BiIn2Te (R-3m) by WC => density of states within about 0.2 eV of the Fermi energy 0.392 states/eV per atom, Fermi-surface average of v_F 9.634 10⁵ m/s